Calculations on S at the asymmetric 52.2° grain boundary (3 -4 0)/(2 -11 10) (Σ75) in fcc Cu (lowest arrangement found, 4.17 solute atoms per nm²) with DFT-PBEsol (remark: not checked against measurements; the solute changed the boundary's structure; a lower structure may exist) yield a segregation energy from its most stable site in bulk Cu, mean per solute atom (negative if bound) of -0.95 eV.
Calculations on amorphous InGaZnO4 with an O vacancy (simulation cell of 168 atoms, sample ID 1) with HISS (remark: a learned potential made the glass; not checked against measurements) yield a depth of the thermodynamic transition level ε(+2/0) below the CBM, using the most stable site for each charge of 0.21 eV.
With r2SCAN+rVV10, we obtain for O-deficient orthorhombic Pca2_1 Hf0.5Zr0.5O2 with uncompensated vacancies on 1.56% of the O sites ((111) layer biaxially strained by +2%, one Hf16Zr16O63 quasirandom cell, no configurational averaging) an ECN of Hf of 6.7, an average bond distance of Hf to its bonded neighbors of 2.143 Å, an ECN of Zr of 6.4, an average bond distance of Zr to its bonded neighbors of 2.152 Å, an ECN of O of 3.4 and an average bond distance of O to its bonded neighbors of 2.147 Å.
Calculations on an O atom (neighbours In at 2.06 Å (which has 5 O), In at 2.11 Å (4 O), In at 2.13 Å (5 O); 3.67 Å from the defect) at an O vacancy (charge +1; the missing O was bonded to 3 In; nearest metals In at 1.9 Å, In at 2.1 Å, In at 2.7 Å, Zn at 3.2 Å and In at 3.6 Å) in amorphous oxide with a metal composition of In:Ga:Zn = 3:1:1 with DFT (r2SCAN) (remark: a learned potential made the glass; this form is never the stable one in HSE06) yield a s contribution to the local spin moment in the PAW sphere of 0.003 electrons and an α minus β p-electron population in the atom's PAW sphere of 0.045 electrons.
Calculations on gaseous Mn(OAc)2 with PBE0-D3(BJ) yield a molecular dipole moment of 0.13 D, an E(HOMO) of -7.37 eV, a computed HOMO/LUMO gap, ΔE_H-L of 6.32 eV, a zero-point vibrational energy of 268.6 kJ/mol, a molar entropy under standard conditions of pressure, 298 K of 444 J/(mol K) and a harmonic wavenumber of the strongest infrared band of 1579 1/cm.
Calculations on Tc on Si's site in alpha-quartz SiO2 (P3221) (charge +2, spin 1/2, about C2 symmetry, nucleus: Si with 4 O at 1.58 to 1.73 Å, 3.26 Å from the atom with the most spin, mean of 2 alike) with r2SCAN on HSE06 geometries yield a local spin population from Voronoi analysis of 0.005 electrons.
With ωB97X-D3(BJ), we obtain for the reactant complex (RC) for the abstraction MoOCl3(g) + SiH3(g) → MoOCl2(g) + SiH3Cl(g) (triplet electronic state) a scissile Mo–Cl bond distance of 2.27 Å, a bond order (Mayer) of the Mo–Cl bond broken on going from reactants to products of 1.03, a d(Si–Cl) for the bond formed by the reaction of 3.23 Å and a Si–Cl Mayer BO (bond made in the reaction) of 0.04.
Calculations on the reaction MoCl5 → MoCl4* + Cl* at a full inhibitor layer of (dimethylamino)trimethylsilane (bound by SiMe3(NMe2) + H* → SiC3H9* + C2H7N; 3.9 per nm²) on amorphous Ta2O5 with 4.7 OH per nm² (1.27 nm² cell, gas at 10 Pa) with transition-state theory on rev-vdW-DF2//r2SCAN+rVV10 (remark: not checked against measurements; from a constrained structure, not a true saddle; includes a rearrangement of the surface; one patch of a glass that a learned potential made; the slab has a lower form; with estimated vibrations) yield a log10 k_fwd (k_fwd in s⁻¹, adsorbed reactant) at 400 °C of -12.7.
With PBE0-D3(BJ)//ωB97X-D3(BJ), we obtain for the gas-phase dissociative ionization e⁻ + GeH2Et2 → GeH2Et⁺ + C2H5 + 2 e⁻ (remark: not checked against measurements) a 0 K thermochemical threshold energy of 10.26 eV.
Calculations on B on C's site in 3C-SiC (F-43m) (3C polytype, charge 0, spin 1/2, about C1 symmetry, nucleus: Si with 3 C at 1.88 to 1.91 Å and 1 B at 1.93 Å, 1.93 Å from the atom with the most spin) with r2SCAN on HSE06 geometries (remark: the isotropic part lacks core polarization) yield an isotropic part of the ²⁹Si hyperfine tensor of 12.6 MHz and an anisotropic part b of the silicon-29 hyperfine interaction (where A∥ = a + 2b) of -2.79 MHz.
Calculations on the gas-phase ion-pair formation e⁻ + GaMe2(iBu) → GaMe2⁻ + iBu⁺ (rearranged) + e⁻ with B2GP-PLYP-D3(BJ)//ωB97X-D3(BJ) (remark: not checked against measurements) yield a 0 K thermochemical threshold energy of 8.61 eV.
With transition-state theory on HSE06-D3(BJ)//r2SCAN+rVV10, we obtain for hexafluoroacetylacetone (enol) adsorbed on a-Si3N4 with 4.3 NH2/nm² and 4.3 NH/nm² (A = 1.16 nm², P = 10 Pa) (remark: not checked against measurements; one patch of a glass that a learned potential made; the slab has a lower form) a log₁₀ of the equilibrium fractional surface coverage of the undissociated molecule at 250 °C, reactions excluded of -7.7.
Calculations on the Σ3 (110)/(114)[1-10] asymmetric tilt grain boundary in bcc Mo with DFT-PBEsol (remark: not checked against measurements) yield a work of separation of 4.93 J/m².
Calculations on a capacitor stack at 0 V (film: wurtzite GaN (0001), both electrodes: B-terminated TiB2 (0001)) (8 cation planes in the film, lattice mismatch taken up by straining the AlB2-type TiB2, sharp-interface monodomain model) with r2SCAN+rVV10 (remark: not checked against measurements; the electrode is strained by up to 5.2%; carriers spilled into the film in r2SCAN+rVV10, so barriers and fields reflect a pinned band edge, not the interface) yield a zero-field OOP polarization of the mid-film geometry (layered-hexagonal ref.) of 137.1 μC cm⁻² and an electric displacement field (D) at the film midplane of 141.3 μC cm⁻².
With DFT (r2SCAN), we obtain for interstitial Mg in WSi2 (I4/mmm) (remark: not checked against measurements; may not be converged with the cell's size; it pushes an atom of Si off its site) a dissolution energy of Mg, referenced to bulk Mg of 6.70 eV.
With DFT (LDA), we obtain for Ce-alloyed polar Pca2₁ Hf0.5Zr0.5O2 with Ce on 3.12% of cation sites (no applied stress, one quasirandom Zr16Hf15CeO64 supercell, single-domain homogeneous reversal, Pbcm-mediated, O crossing from one side of the cation planes to the other) (remark: the same calculation in r2SCAN+rVV10 missed its lab check; real films switch at far lower fields) an intrinsic coercive field for forward switching, from the steepest slope of the energy path of 15.8 MV/cm and an intrinsic E_c from the steepest slope of the path (backward) of 15.7 MV/cm.